Q: What does vdW-DF-cx give for Ti2GeN in P6_3/mmc, no. 194 (shear strain of +6.75% between the [0001] and [1-100] directions)?
A: The theoretical bandgap energy is 0.00 eV.

Q: What does PBEsol give for the Y-Ni-Mn-Al compound Y3Ni2MnAl3 in P-62m, no. 189 (biaxial ε∥ = -1.5%, (0001) plane)?
A: The theoretical bandgap energy is 0.00 eV.

Q: What does r²SCAN+rVV10 give for Pd2Pt4Ge3 in Amm2 (+1% uniaxial strain along [010])?
A: The theoretical bandgap energy is 0.00 eV.

Q: What does HSE06 give for the Ag-Pd-Zn compound AgPd2Zn in Fm-3m, no. 225 (initially in the Fm-3m phase)?
A: The theoretical bandgap energy is 0.00 eV.